Calculated properties

HSE predicts that O vacancy near the amorphous Y₂O₃/amorphous SiO₂ interface (mixed Si/Y coordination (2 Si, 1 Y), 0.2 Å inside a-SiO₂ from interface 1) (remark: one site in one model; a metastable level; not converged with the cell's size; this method missed its lab check; includes rebonding) has a vertical level above valence band of amorphous Y2O3 (charge +2 to +1) of 4.72 eV, a relaxation energy after the vertical transition (charge +2 to +1) of 2.60 eV and a mass-weighted displacement ΔQ between the charge states (+2/+1) of 10.7 amu^½ Å.

DD-r2SCAN gives a complex of a germanium-on-aluminum substitution and an aluminum monovacancy in corundum (Al₂O₃) (charge-state-specific ground-state geometry) (remark: the spin is unsure; not checked against measurements) a relaxation volume (charge 0) of 3.9 Å³.

r2SCAN on PBEsol geometries predicts that randomly placed Ni atoms on Al sites in Al (Fm-3m) (12.0 per 100 lattice sites) has a density of states at the Fermi level of 0.38 states/(eV atom).

r2SCAN+rVV10 predicts that the etch step (*Si)(*SiH)2SiH + H2O(g) → (*SiH)2SiH(OH) + *SiH (H2O breaking the Si-Si back bond) on Si(110), with one H on each top Si atom (1.25 nm² cell) (remark: the product has a lower form) has a zero-point correction to the reaction energy (from the separated reactants to the product) of 0.00 eV.

TASK predicts that a Ga vacancy near the interface of amorphous HfO2 on amorphous InGaZnO4 (1.0 Å into the amorphous InGaZnO4 from interface 1) (remark: one site in one model; a metastable level in HSE06; the glass itself may hold the carrier; includes a wider rearrangement of the stack; an unsure charge correction; a broken-symmetry spin state; the same calculation in HSE06 missed its lab check) has a transition level above valence band of amorphous InGaZnO4 (+4/+3) of 0.46 eV, a transition level above valence band of amorphous InGaZnO4 (+2/+1) of 0.38 eV and a transition level above valence band of amorphous InGaZnO4 (+1/0) of 0.06 eV.

r²SCAN gives a complex of a chlorine-on-oxygen substitution and a niobium-on-zirconium substitution in baddeleyite (ZrO₂) (q = -2, 3-fold coordinated O site, host O–Zr bond lengths 2.05–2.16 Å) (remark: such values missed their lab check, which had only other elements) an initial-state Zr 3d binding-energy shift from the perfect crystal (one atom 2.9 Å from the defect's centre) of -0.31 eV, an initial-state Zr 3d binding-energy shift from the perfect crystal (one atom 3.6 Å from the defect's centre, the lower in value of 2 sorts there) of -1.60 eV, an initial-state Zr 3d binding-energy shift from the perfect crystal (one atom 3.6 Å from the defect's centre, the higher in value of 2 sorts there) of -0.07 eV, an initial-state Zr 3d binding-energy shift from the perfect crystal (one atom 4.0 Å from the defect's centre) of -0.83 eV and an initial-state Zr 3d binding-energy shift from the perfect crystal (one atom 4.1 Å from the defect's centre) of -1.06 eV.

rev-vdW-DF2 predicts that the reaction MoI* → Mo* + I* on Si-terminated Mo5Si3(110) has a Mo-I distance in the transition state (breaking bond) of 3.61 Å, a magnitude of the transition state's imaginary frequency (rigid slab) of 30 cm-1, a net Bader charge on the adsorbate in the transition state of -0.21 e and a zero-point correction to the forward barrier of -0.01 eV.

HSE06 on r2SCAN geometries gives a Ga atom (with a share of the trapped electrons; neighbours O at 1.85, 1.88 and 1.90 Å; nearest metal Zn at 2.49 Å; 4.39 Å from the defect) at interstitial H (charge -1; as a hydroxyl; nearest metals Ga at 2.3 Å, Zn at 2.4 Å, Ga at 2.5 Å, Ga at 2.5 Å and Zn at 2.7 Å) in gallium zinc oxide (amorphous, 2 Ga per 1 Zn) (remark: such values missed their lab check; a learned potential made the glass; metals trap two of the electrons; includes a lasting rearrangement of the glass) a quadrupole coupling C_Q of ⁷¹Ga of -12.9 MHz and a field-gradient asymmetry η of 0.75.

LAK on r2SCAN geometries predicts that MgZnO₂ (Pmc21) with Ce replacing 12.5% of the Mg atoms, i.e. 2.6×10²¹ Ce atoms per cm³ (atomically ordered alloy, neutral dopants on a regular lattice, r2SCAN cell of the dopant-free crystal, SOC off) (remark: the same calculation in HSE06 missed its lab check) has an optical effective mass along a (undoped host with as many electrons in rigid bands) of 0.587 m_e, an optical effective mass along b (undoped host with as many electrons in rigid bands) of 0.606 m_e and an optical effective mass along c (undoped host with as many electrons in rigid bands) of 0.596 m_e.

G0W0@ωB97X-D3(BJ)//ωB97X-D3(BJ) gives gaseous Ga(NMe2)2 (name: bis(dimethylamido)gallium) (remark: not checked against measurements) a binding energy of occupied level 13 (counted from the highest, with levels of like energy grouped) of 16.4 eV, a binding energy of occupied level 14 (counted from the highest, with levels of like energy grouped) of 19.8 eV, a binding energy of occupied level 15 (counted from the highest, with levels of like energy grouped) of 20.1 eV, a binding energy of occupied level 16 (counted from the highest, with levels of like energy grouped) of 22.6 eV, a binding energy of occupied level 17 (counted from the highest, with levels of like energy grouped) of 22.7 eV and a binding energy of occupied level 18 (counted from the highest, with levels of like energy grouped) of 25.4 eV.

HSE predicts that a complex of a silicon-on-indium substitution and a zinc-on-indium substitution in c-In₂O₃ (charge +1, spin 1/2, on the In site with 6 O at a mean 2.19 Å and the In site with 6 O at a mean 2.19 Å, about C1 symmetry, nucleus: Zn with 5 O at 2.03 to 2.21 Å, part of the defect, 4.54 Å from the atom with the most spin) (remark: a lower, rearranged state exists) has a quadrupole coupling eQVzz/h of ⁶⁷Zn of -16.4 MHz, a field-gradient asymmetry η of 0.64 and a net spin on the atom (in its Voronoi cell) of 0.000 electrons.

r2SCAN+rVV10 predicts that a surface Ti atom (bonded to 5 N, and to N of the adsorbate; level with the adsorbate-free surface's top heavy atom) beside the adsorbed product of the step SiH3(NSi2H6) → SiH3* + NSi2H6* on bare TiN(100) (coverage 0.86 per nm²) (remark: the program warned about the relaxation's electronic state; the product may have lower forms) has a shortest bond length Ti-N of 2.03 Å, a longest bond length Ti-N of 2.23 Å and a bond length Ti-N (to the adsorbate) of 2.18 Å.

DD-r2SCAN predicts that a nickel-on-hafnium substitution in hafnon (HfSiO₄) (net magnetization 2 μB (q = 0), 3 μB (q = -1)) (remark: such values missed their lab check) has a relaxation energy (charge 0, from the geometry of charge -1) of 1.35 eV and a relaxation energy (charge -1, from the geometry of charge 0) of 5.23 eV.

DD-PBE0 gives interstitial H in amorphous In-Sb oxide (In:Sb = 5:1) (mean over sites) (remark: a learned potential made the glass; not checked against measurements; some of its traps are shallow in r2SCAN, and may ionise in a larger cell) an energy as a hydroxyl beside two trapped electrons less that as a hydride (charge -1) of -1.14 eV.

HSE06 ΔSCF on r2SCAN+rVV10 geometries predicts that a Cl atom (bonded to Zr, and to Hf of the surface; one of 2 alike) of intact adsorbed ZrCl4 on non-crystalline HfO₂ carrying 6.7 fluorine atoms per nm² of surface (coverage = 0.84/nm2) (remark: not checked against measurements; one small patch, and a learned potential made the glass; the surface is metastable, as it has a lower form; a bond of the surface opens) has a core-level Cl 2p3/2 binding-energy shift (relative to Cl bonded to Zr in gaseous ZrCl4) of -1.07 eV.

HSE06 ΔSCF on r2SCAN geometries gives an O atom (neighbours Ga at 1.80 Å (which has 4 O), Zn at 1.91 Å (4 O), Ga at 1.97 Å (4 O); 2.47 Å from the defect) at interstitial H (charge -1; as H on metal; nearest metals Ga at 1.6 Å, Zn at 2.1 Å, In at 2.8 Å, Zn at 3.0 Å and Zn at 3.2 Å) in In-Ga-Zn oxide (amorphous, 1:2:1 metal atomic ratio) (remark: not checked against measurements; a learned potential made the glass; usually not the lowest form at this charge; without the cell's charged background, about 0.2 eV higher per unit of positive charge) a core-level O 1s binding-energy shift (relative to its element's mean in the defect-free film) of -0.25 eV.

r2SCAN+rVV10//rev-vdW-DF2 gives atomic F adsorbed on Ru/Si-terminated CsCl-type RuSi(110) precovered with 15.4 F per nm² (surface cell area 0.97 nm²) (remark: the same calculation in rev-vdW-DF2 missed its lab check on clean surfaces; the surface itself rearranges; the layer rearranges into a lower form than its reference; an adsorbed state may be short-lived; the layer has a lower arrangement that the search missed; the search may have missed a lower arrangement of the layer; may include a further rebuilding of the surface; the layer is metastable) an adsorption energy (negative if bound) of -4.03 eV.

r2SCAN+rVV10//rev-vdW-DF2 predicts that the reaction cyclo[C(CHO)CHCHCHCH]* + O* → cyclo[C(CO)CHCHCHCH]* + OH* on Rh(100) (remark: not checked against measurements) has a reaction energy (each species adsorbed separately) of 0.11 eV.

LDA on r2SCAN+rVV10 geometries predicts that a metal-ferroelectric-metal stack of (001)-oriented Pca2_1 ZrO₂ and Co-terminated CoSi₂(001) at zero bias (single-domain film of 8 cation layers, abrupt interfaces, fluorite CoSi₂ coherently strained to the film, cubic fluorite as the polarization reference) (remark: the same calculation in HSE06 missed its lab check) has an electron barrier (interface that the polarization points away from) of 1.08 eV, an electron barrier (interface that the polarization points toward) of 2.49 eV and a hole barrier (interface that the polarization points toward) of 1.33 eV.

HSE06 on r2SCAN geometries gives Re-doped ZnO (P63mc, 2.78% of Zn sites substituted, 1.2×10²¹ cm⁻³) (neutral dopants repeated periodically, r2SCAN lattice constants of the undoped host, site symmetry 1, SOC neglected) (remark: not checked against measurements; another form is close in energy, and other methods may prefer it) a calculated gap between the doped cell's filled and empty bands (at the sampled k-points) of 0.934 eV.

LDA predicts that wurtzite AlN with In on 8.33% of the cation sites and Gd on 8.33% of the cation sites (stress-free, one quasi-random Al40In4Gd4N48 cell, single domain) (remark: not checked against measurements) has an elastic constant C11 of 331 GPa, an elastic constant C12 of 140 GPa, an elastic constant C13 of 115 GPa, an elastic constant C33 of 320 GPa and an elastic constant C44 of 92 GPa.

r²SCAN predicts that a Zn atom (with a share of the trapped electrons; neighbours O at 2.03, 2.05 and 2.05 Å; nearest metal Zn at 2.54 Å; 1.27 Å from the defect) at an O vacancy (charge 0; the missing O was bonded to 4 Zn; nearest metals Zn at 1.3 Å, Zn at 1.7 Å, Zn at 1.8 Å, Zn at 2.9 Å and Zn at 3.5 Å) in gallium zinc oxide (amorphous, 1 Ga per 5 Zn) (remark: not checked against measurements; a learned potential made the glass; with the core hole its sign may differ) has an initial-state Zn 1s binding-energy shift (relative to its element's mean in the defect-free film) of 0.48 eV and an initial-state Zn 1s binding-energy shift (relative to the same atom without the defect) of 0.34 eV.

ωB97M-V//ωB97X-D3(BJ) gives an intermediate species in the vapor-phase reaction between RuF₅ and Si₂Cl₆ that yields Ru(SiCl₃)F₄ and SiCl₃F (S = 3/2, reacting bonds limited to Ru-F (old) and Si-F (new)) (remark: not checked against measurements) an enthalpy at 298 K relative to the separated reactants of -161.4 kJ/mol.

binary-encounter-Bethe (BEB) theory on G0W0 levels//ωB97X-D3(BJ) predicts that gaseous SbMe2(iPr) (name: isopropyldimethylantimony) (remark: not checked against measurements) has a total electron-impact ionization cross section at 70 eV of 20.8 Å², a total electron-impact ionization cross section at 100 eV of 19.7 Å², a total electron-impact ionization cross section at 200 eV of 15.1 Å², a total electron-impact ionization cross section at 500 eV of 8.57 Å² and a total electron-impact ionization cross section at 1000 eV of 5.13 Å².

PBEsol ΔSCF on HSE06 geometries gives an N atom (bonded to 2 Si at 1.68 to 1.72 Å and 1 Ga at 1.91 Å; 2.7 Å from the defect's centre; 1.1 Å into the amorphous Si3N4 from the interface at the Ga face (0001) of GaN) at an N dangling bond (backed by two Si and one Ga) (charge -1; 1.2 Å into the amorphous Si3N4 from the interface at the Ga face (0001) of GaN) in a stack of GaN with Si₃N₄ films on its polar faces (remark: atoms' shifts narrowly missed their lab check; one small model of the interface) a core-level N 1s binding-energy shift (relative to the same atom without the defect) of -0.70 eV, an initial-state part of the N 1s shift (relative to the same atom without the defect) of -0.67 eV and a final-state (screening) part of the N 1s shift (relative to the same atom without the defect) of -0.03 eV.

HSE06//r2SCAN+rVV10 predicts that Ge(111) with a full top-site H termination (one H per top Ge atom) after adsorbing 3.2 HCl per nm² (1.25 nm² surface cell) (remark: a rebuilt layer, which a real surface needn't reach; r2SCAN+rVV10 missed its lab check on level shifts) has a highest occupied level of the slab's upper half (relative to vacuum) of -5.31 eV and a lowest unoccupied level of the slab's upper half (relative to vacuum) of -4.00 eV.

ωB97M-V/SMD//B3LYP-D4 predicts that the aqueous cleavage of the Si-O bond of Si(OSiH3)(OH)2-OSiH3 (a cluster model of SiO2) by F⁻ (no further explicit waters, etchant at 1 mol/L, associative path) (remark: this method missed its lab check; with so few waters the barrier may be far off) has a Gibbs energy barrier at 25 °C (largest rise from the reactants or any minimum reached first) of 43.1 kJ/mol and a log10 of the Eyring rate per bond in s⁻¹ (25 °C, 1 mol/L of etchant) of 5.2.

HISS gives V_O defect in the interface region of SiO₂ on Ge(001) (at a depth of 2.8 Å in amorphous SiO₂ from interface 2, 2-fold coordinated by Si) (remark: one site in one model; shallow levels aren't counted) a stable charge across the gap of Ge of 0.00 e.

PBEsol on rescaled RPBE geometries predicts that diffusion of interstitial carbon in Co (#194) (FM) (remark: the same calculation in RPBE missed its lab check on diffusivities) has a migration barrier for diffusion in three dimensions (without zero-point energy) of 1.76 eV and a migration barrier for diffusion in three dimensions (with zero-point energy from RPBE) of 1.73 eV.

rev-vdW-DF2 gives HMe-amd adsorbed on Al-terminated Ni2Al3(10-11) (HMe-amd: N,N'-dimethylacetamidine) a shortest bond from adsorbate N to surface Al of 2.00 Å, a shortest bond from adsorbate C to surface Al of 2.12 Å, a longest C-N bond length within the adsorbate of 1.53 Å and a C-C bond length within the adsorbate of 1.52 Å.

RPBE//r2SCAN+rVV10 gives the reaction O-H* + ZnEt2 → O-ZnEt* + C2H6 (first ligand exchange) on α-cristobalite SiO₂(101) with 2.4 OTMS and 2.4 OH per nm² (1.63 nm² supercell) (remark: r2SCAN+rVV10 missed its lab check on barriers) an activation barrier (from the adsorbed state) of 1.08 eV, a transition-state energy (relative to the separated reactants) of 1.97 eV, a reverse barrier (from the adsorbed products) of 2.06 eV and an overall barrier (largest rise from any state to a later one, desorption included) of 1.97 eV.

RPBE//rev-vdW-DF2 predicts that the reaction Hf(CH3O)(MeCp)(CH3)* → Hf(CH3O)(MeCp)* + CH3* on Si-terminated HfSi(210) (axes b < c < a) has an activation barrier from the adsorbed reactant of 0.98 eV.